First-principles data

According to rev-vdW-DF2, CdSnO$_2$ in Pmn2$_1$, No. 31 (uniaxially strained by +1.5% along [010]) has a strain energy of 0.209 meV atom⁻¹ and a uniaxial stress (+ tensile, − compressive) of 0.480 GPa.